Calculations on ScAu4 (I4/m) (+2.4% uniaxial strain along [110]) with SG4 yield a DOS within ~0.2 eV of EF of 0.272 states/eV per atom, an E_strained − E_unstrained of 3.556 meV/atom and a uniaxial stress σ (positive in tension) of 2.748 GPa.

Calculations on Ta2ZrV2N5 (P3m1) with WC yield a DOS within ~0.2 eV of EF of 0.261 states/eV per atom.

Calculations on tetragonal Pt2Cu2Al (I4/mmm) with HSE06 yield a DOS within ~0.2 eV of EF of 0.152 states/eV per atom.

Calculations on PbCdSnTe3 (P3m1) with r2SCAN yield a DOS within ~0.2 eV of EF of 0.024 states/eV per atom.